Q: What does r2SCAN give for the Vac_O–La_Zr center in ordered Hf0.5Zr0.5O2 (space group Pc) (polar orthorhombic phase, Hf and Zr in alternate (001) planes, charge -3, on the O site with 2 Zr at 2.04 to 2.16 Å and 1 Hf at 2.13 Å, atom: O with 2 Hf at 2.09 to 2.21 Å, 1 Zr at 2.16 Å and 1 La at 2.53 Å, 2.5 Å from the defect) (remark: the vacancy's electrons may be shared out unevenly)?
A: The QTAIM atomic charge of O in the ground state is -1.35 e and the shift in the QTAIM atomic charge of O from its value in the defect-free crystal is -0.01 e.

Q: What does r2SCAN on r2SCAN+rVV10 geometries give for a surface O atom (bonded to H and Hf, and to Zn of the adsorbate; 0.2 Å above the adsorbate-free surface's top heavy atom) beside the adsorbed product of the step O-ZnEt* + H2O → O-Zn(OH)* + C2H6 (earlier: ZnEt2 binds at O-H and loses Et as C2H6) on hydroxylated monoclinic HfO2(-111), with 2.3 terminal OH and 2.3 bridging OH per nm² (coverage 0.76 per nm²) (remark: the product may have lower forms)?
A: The atoms-in-molecules (AIM) charge on O in the ground state is -1.31 e and the Bader charge of O with the core hole (hole charge included) is -0.85 e.

Task: estimate the r2SCAN on r2SCAN+rVV10 geometries result for an O atom (in C4H10InO3; bonded to O and C) of the adsorbed product of the step O-InEt2* + O3 → O-InEt(OOOEt)* (earlier: InEt3 binds at O-H and loses Et as C2H6) on α-cristobalite SiO2 (101) with silanol number αOH = 4.9 nm⁻² (single silanols) (adsorbed at an areal density of 0.61/nm²) (remark: the product may have lower forms).
Answer: atoms-in-molecules (AIM) charge on O in the ground state -0.61 e, Bader charge of O with the core hole (hole charge included) -0.36 e and gain in QTAIM electron population of the adsorbate due to the core hole (exaggerates the charge transfer) 0.12

Q: What does r2SCAN on r2SCAN+rVV10 geometries give for a surface O atom (bonded to H and 2 La; accepting an H bond from O; level with the adsorbate-free surface's top heavy atom) beside the adsorbed product of the step O-H* + O-AlEt2* → (O)2AlEt* + C2H6 (earlier: AlEt3 monomer binds at O-H and loses Et as C2H6) on hydroxylated hexagonal La2O3(0001), with 10.0 OH per nm² (coverage 0.83 per nm²) (remark: one of several forms of this termination; the surface is metastable, as it has a lower form; the product may have lower forms)?
A: The atoms-in-molecules (AIM) charge on O in the ground state is -1.34 e.